First-principles data

solid Ni(C12H28NP2SeTe)2 (C12H28NP2SeTe has SMILES CC(C)P(=[Se])(N=P([Te-])(C(C)C)C(C)C)C(C)C) (molecular solid, P-1, 1 f.u. per primitive cell) was studied in rev-vdW-DF2 (remark: this method missed its lab check on differences between like compounds; melting and decomposition are ignored; this method overstates metal-organics' vapor pressures, on average over tenfold; a very soft mode may overstate the entropy and pressure; this functional's sublimation energies depend on the pseudopotentials), where its vapour pressure at 25 °C expressed as log₁₀(p/Pa) equals -18.0, its vapour pressure at 300 °C expressed as log₁₀(p/Pa) equals 0.4, its vapour pressure at 350 °C expressed as log₁₀(p/Pa) equals 2.0, its vapour pressure at 400 °C expressed as log₁₀(p/Pa) equals 3.3 and its temperature for a sublimation pressure of 1 Torr equals 628 K.
Within r2SCAN-D4/SMD//B3LYP-D4 with no outer waters, the displacement of 2 H2O from aqueous [Co(C3H2O4)(H2O)4] by C3H2O4²⁻ to form [Co(C3H2O4)2(H2O)2]²⁻ (ligand, in any protonation state: malonate) (remark: the same calculation in ωB97M-V/SMD missed its lab check; the method's mean absolute error on like measurements is 8.8 log units) is found to have a log K for binding at 25 °C of 10.6.
Within r2SCAN+rVV10, the polar Pca2₁ phase of Hf0.5Zr0.5O2 with 12.5 cat.% Tb and compensating vacancies on 3.12% of O sites (σ = 0, Hf14Zr14Tb4O62 SQS (one configuration), monodomain, direction 1 = longest axis, direction 3 = +P defined from the fluorite structure) (remark: not checked against measurements) is found to have an elastic tensor component C11 of 334 GPa, an elastic tensor component C22 of 378 GPa, an elastic tensor component C33 of 381 GPa, an elastic tensor component C23 of 133 GPa, an elastic tensor component C13 of 118 GPa and an elastic tensor component C12 of 147 GPa.
Within r2SCAN-D4/SMD//B3LYP-D4, the aqueous cleavage of the Si-C bond of SiF3-CH2SiH3 (a cluster model of SiC or SiCO) by HF2⁻ (3 further explicit waters, etchant at 1 mol/L, associative path) (remark: this method missed its lab check) is found to have a ΔG‡ at 25 °C (maximum rise in G from the reactants or any prior minimum) of 91.6 kJ/mol and a log10 of the reaction rate per bond in 1/s from the Eyring equation at 25 °C with 1 M etchant of -3.2.
the gas-phase dissociative ionization e⁻ + GaCl3(SMe2) → GaCl3 + Me2S⁺ + 2 e⁻ was studied in PBE0-D3(BJ)//ωB97X-D3(BJ) (remark: not checked against measurements), where its 0 K thermochemical threshold energy equals 9.64 eV.
Within DFT (PBEsol), monoclinic (P21/c) ZrO2 with Fe on 12.5% of the cation sites and compensating vacancies on 3.12% of the O sites (stress-free, one quasi-random Zr28Fe4O62 cell) (remark: not checked against measurements) is found to have an energy above the polar orthorhombic phase (Pca2_1) of -40.3 meV per formula unit.
W(CO)6 adsorbed on amorphous Si3N4 film surface with NH2 and NH site densities of 4.3 and 4.3 nm⁻², respectively (1.16 nm² supercell, gas pressure 10 Pa) was studied in transition-state theory on optB88-vdW//r2SCAN+rVV10 (remark: not checked against measurements; one patch of a glass that a learned potential made; the slab has a lower form), where its base-10 logarithm of the equilibrium fractional coverage of the intact adsorbate at 250 °C, without reactions equals -7.3.
the gas-phase reaction VMe4 + H2O → VMe3(OH) + CH4 was studied in ωB97M(2)//PBE0-D3(BJ) (remark: not checked against measurements), where its reaction enthalpy at 298 K equals -161.1 kJ/mol.
A hydrogen interstitial defect paired with an oxygen interstitial defect in zinc-blende SiGe [F-43m] (an ordered alloy, charge 0, spin 1/2, about Cs symmetry, nucleus: Si with 1 H at 1.52 Å, 1 O at 1.63 Å and 2 Ge at 2.35 Å, 3.13 Å from the atom with the most spin) was studied in DD-PBE0 on HSE06 geometries (remark: this charge is never the stable one), where its ∫(ρ↑ − ρ↓) dV over the atom's Voronoi cell equals 0.041 electrons.
Within r2SCAN with semicore states, a Zn atom (bonded to 4 O at 1.90 to 2.13 Å) in amorphous oxide of In and Zn in the atomic ratio 1:1 (defect-free, melt-quenched sample 3) (remark: such values missed their lab check; a learned potential made the glass) is found to have a C_Q (e²qQ/h) of ⁶⁷Zn of 24.9 MHz.
Within HSE06-D3(BJ)//r2SCAN+rVV10, the reaction N-H* + Ge2H6 → N-GeH3* + GeH4 on amorphous Si2N2O substrate exposing 1.7 NH2, 3.4 OH and 3.4 NH sites per square nanometer (slab cell with a surface area of 1.18 nm²) (remark: not checked against measurements; its edge-sharing tetrahedra may be unusually reactive; one patch of a glass that a learned potential made; the slab has a lower form) is found to have a reaction energy with the products still adsorbed, referenced to the separated reactants of -0.23 eV, a reaction energy from the separated reactants to the separated products of 0.15 eV and an energy required to desorb the gaseous product of 0.38 eV.
Within DFT (PBEsol), the [1-11]-oriented step edge on the (110) face of WSi2 (tungsten disilicide) (C11b structure, unreconstructed, one layer high, from the vicinal (2 1 -1) surface with terraces 5.9 Å wide, second lowest-energy edge termination in PBEsol at midway chemical potentials, whose least coordinated atom is Si with 5 neighbours, with 1 more Si atom per period than the crystal and its terraces would have, for the Si atom with 5 neighbours within 3.13 Å) is found to have an outward displacement from the bulk position normal to the vicinal surface of 0.12 Å and an average relative bond-length change Δd/d_bulk of 1.6 %.